DFT results

When a neutral Ti-site vacancy (14-fold site) in hexagonal Al2 P1 Ti6 (P-62m, hexagonal) (relative to the pure elements, supercell of 54 atoms) is calculated with PBEsol, the E_form is 2.9 eV.

We ran MACE-MPA-0 (machine-learned potential) on the neutral Fe self-interstitial in tetragonal Fe1 Pt1 Sb2 Zr2 (I-42d, tetragonal) (relative to the pure elements, supercell of 24 atoms) and found that its E_form is 1.4 eV.

When a neutral Ag-site vacancy (site 1 of 2) in tetragonal Ag2 Ga1 S4 Sc1 (I-4, tetragonal) (relative to the pure elements, supercell of 32 atoms) is calculated with HSE06 (remark: doubtful: it includes the strain energy of another functional's geometry), the E_form is 2.0 eV.

We ran PET-MAD-S 1.6 (machine-learned potential) on a neutral Th vacancy in ThPdPb (F-43m) (24-atom cell, from the pure elements) and found that its E_form is 3.4 eV.

When the neutral Al self-interstitial in hexagonal Ag2 Al3 Ni1 (P-6m2, hexagonal) (relative to the pure elements, supercell of 24 atoms) is calculated with HSE06 (remark: doubtful: it includes the strain energy of another functional's geometry), the E_form is 1.7 eV.

We ran HSE06 on a neutral La vacancy (site 2 of 2) in La2YSc (Cm) (36-atom cell, from the pure elements) (remark: doubtful: it includes the strain energy of another functional's geometry) and found that its E_form is 1.1 eV.

When a neutral Ir-site vacancy in orthorhombic As1 Ir1 Te1 (Pmn21, orthorhombic) (relative to the pure elements, supercell of 24 atoms) is calculated with rSCAN (remark: doubtful: it includes the strain energy of another functional's geometry), the E_form is 3.3 eV.

When a neutral O-site vacancy (next to 2 Hf and 1 W) in monoclinic Hf1 O5 W1 (C2/m, monoclinic) (relative to the pure elements, supercell of 28 atoms) is calculated with PBEsol, the E_form is 5.3 eV.

We ran r2SCAN on a neutral Sr-site vacancy (8-fold site) in tetragonal As1 Sr2 (I4/mmm, tetragonal) (arsenic-rich, 30 atoms/cell) and found that its E_form is -1.9 eV.

We ran HSE06 on a neutral S vacancy (site 3 of 3) in La3CoGaS7 (P63) (24-atom cell, from the pure elements) and found that its E_form is 3.0 eV.

We ran SOGGA11 on a neutral S vacancy (site 2 of 5) in Cd2Zn3S5 (Cm) (30-atom cell, from the pure elements) (remark: doubtful: it includes the strain energy of another functional's geometry) and found that its E_form is 2.4 eV.

We ran PBEsol on a neutral Ir-site vacancy in tetragonal Al1 Ir2 Sr1 Ta1 (I-4m2, tetragonal) (relative to the pure elements, supercell of 25 atoms) and found that its E_form is 3.2 eV.

We ran PBEsol on a neutral Cd antisite on the Zn site (next to 4 S) in trigonal Cd4 S5 Te1 Zn2 (P3m1, trigonal) (relative to the pure elements, supercell of 36 atoms) and found that its E_form is 0.0 eV.

We ran HSE06 on a neutral Ti antisite on the Si site (next to 6 Mo) in hexagonal C2 Mo1 Si1 Ti2 (P-6m2, hexagonal) (relative to the pure elements, supercell of 48 atoms) (remark: doubtful: it includes the strain energy of another functional's geometry) and found that its E_form is 0.0 eV.

We ran r2SCAN+SOC on a neutral Pt-site vacancy in tetragonal Pt1 Ru1 W2 (I4/mmm, tetragonal) (relative to the pure elements, supercell of 32 atoms) (remark: doubtful: it includes the strain energy of another functional's geometry) and found that its E_form is 4.4 eV.

When the neutral Mg self-interstitial in trigonal Au1 Ir2 La3 Mg3 (P31m, trigonal) (relative to the pure elements, supercell of 27 atoms) is calculated with r2SCAN (remark: doubtful: it includes the strain energy of another functional's geometry), the E_form is 2.9 eV.

When a neutral As-on-Se antisite (site 2 of 3) in Y6AsSe5 (C2/m) (36-atom cell, from the pure elements) is calculated with HSE06 (remark: doubtful: it includes the strain energy of another functional's geometry), the E_form is 0.0 eV.

We ran vdW-DF2 on a neutral Mn antisite on the Ti site in trigonal Ba3 Mn1 O9 Ti2 (P-3m1, trigonal) (relative to the pure elements, supercell of 45 atoms) (remark: doubtful: it includes the strain energy of another functional's geometry) and found that its E_form is 4.8 eV.

When a neutral Y-on-Ga antisite in CaYPd4Ga2 (P-6m2) (32-atom cell, from the pure elements) is calculated with vdW-DF3-opt1 (remark: doubtful: it includes the strain energy of another functional's geometry), the E_form is 0.4 eV.

When a neutral Sb antisite on the Ga site (next to 2 As and 2 Sb) in tetragonal ordered GaAs0.25Sb0.75 (P-4m2, tetragonal) (relative to the pure elements, supercell of 32 atoms) is calculated with N12 (remark: doubtful: it includes the strain energy of another functional's geometry), the E_form is 1.6 eV.

We ran PBEsol+D3(BJ) on a neutral Na antisite on the In site in monoclinic Bi1 In1 Na2 Se4 (P2/m, monoclinic) (relative to the pure elements, supercell of 32 atoms) (remark: doubtful: it includes the strain energy of another functional's geometry) and found that its E_form is 1.0 eV.

We ran r2SCAN-L on a neutral C vacancy in Si5C (P-3m1) (36-atom cell, Si-rich) (remark: doubtful: it includes the strain energy of another functional's geometry) and found that its E_form is 1.6 eV.

When a neutral Sn antisite on the Au site (next to 3 Bi, 2 Cu and 3 Sn) in trigonal Au2 Bi1 Cu2 Sn3 (P3m1, trigonal) (relative to the pure elements, supercell of 32 atoms) is calculated with SevenNet-0 (machine-learned potential), the E_form is 0.5 eV.

When a neutral Sb-site vacancy (site 2 of 3) in monoclinic Al2 As1 In2 Sb3 (Pm, monoclinic) (relative to the pure elements, supercell of 32 atoms) is calculated with PBEsol (remark: doubtful), the E_form is 1.9 eV.

We ran HSE06 on a neutral B vacancy in CaCuBN (P4/nmm) (32-atom cell, from the pure elements) (remark: doubtful: it includes the strain energy of another functional's geometry) and found that its E_form is 2.3 eV.

When a neutral Pd-on-Al antisite (4-fold site) in LaPd2Al2 (P4/nmm) (30-atom cell, from the pure elements) is calculated with r2SCAN, the E_form is 0.5 eV.

We ran HSE06 on a neutral Ga antisite on the Zn site (4-fold site) in tetragonal Ca2 Ga4 Si1 Zn3 (P-4m2, tetragonal) (relative to the pure elements, supercell of 30 atoms) (remark: doubtful: it includes the strain energy of another functional's geometry) and found that its E_form is 0.1 eV.

When a neutral Cr-site vacancy in tetragonal Al6 Cr1 Ti1 (P4/mmm, tetragonal) (relative to the pure elements, supercell of 32 atoms) is calculated with SCAN (remark: doubtful: it includes the strain energy of another functional's geometry), the E_form is 1.7 eV.

When a neutral Zn-site vacancy (6-fold site) in monoclinic Ge1 O8 Sn1 Zn4 (C2/m, monoclinic) (relative to the pure elements, supercell of 28 atoms) is calculated with r2SCAN+D3(BJ)-ATM, the E_form is 6.0 eV.

We ran vdW-DF-cx on a neutral Ti-on-Cu antisite (12-fold site) in Ti3Cu4Si2 (P-62m) (27-atom cell, from the pure elements) (remark: doubtful: it includes the strain energy of another functional's geometry) and found that its E_form is 0.6 eV.

When a neutral Ga-site vacancy (next to 1 Ga and 3 S) in a sheet of ordered GaTe0.5S0.5 (relative to the pure elements, supercell of 48 atoms) is calculated with TM (remark: doubtful: it includes the strain energy of another functional's geometry), the E_form is 2.5 eV.

We ran rSCAN on a neutral P-site vacancy (site 5 of 5) in monoclinic As1 In6 P5 (Pm, monoclinic) (relative to the pure elements, supercell of 24 atoms) (remark: doubtful: it includes the strain energy of another functional's geometry) and found that its E_form is 2.8 eV.